{"compound": "Sr2Ir", "space_group": "Fm-3m, #225", "method": "r²SCAN", "B0 [GPa]": 42}
{"compound": "CaCrMnP2", "space_group": "I-4m2, #119", "method": "GGA-PBEsol", "B0 [GPa]": 105}
{"compound": "Ag2ScBSe4", "space_group": "I-4", "method": "GGA-PBEsol", "B0 [GPa]": 68}
{"compound": "CaCdAl8O14", "space_group": "C2, #5", "method": "PBE0", "B0 [GPa]": 131}
{"compound": "bismuth orthoniobate", "space_group": "I4_1/amd, #141", "method": "GGA-PBEsol", "B0 [GPa]": 122}
{"compound": "HfVTi2N4", "space_group": "I4/mmm", "method": "GGA-PBEsol", "remark": "not the ground state; doubtful", "B0 [GPa]": 297}
{"compound": "Ni8B3C", "space_group": "P422, #89", "method": "r²SCAN", "B0 [GPa]": 275}
{"compound": "Zr6Si2P", "space_group": "P-62m, #189", "method": "GGA-PBEsol", "B0 [GPa]": 142}
{"compound": "Ti2WAl5", "space_group": "Pmm2", "method": "HSE", "B0 [GPa]": 134}
{"compound": "In2AlP2As", "space_group": "I-4m2", "method": "GFN1-xTB (tight binding)", "B0 [GPa]": 66}
{"compound": "InScGaAl2N5", "space_group": "Cm, #8", "method": "GGA-PBEsol", "B0 [GPa]": 171}
{"compound": "La2BiSb2", "space_group": "Immm, #71", "method": "GGA-PBEsol", "B0 [GPa]": 60}